## Mg3S2Se (Immm, no. 71)
PBEsol+D3(BJ) results
volume: 17.6 A^3/atom

## HfZr5In3N3 (Cm, no. 8)
DFT-PBEsol results
elastic Debye temperature θD: 415.2 K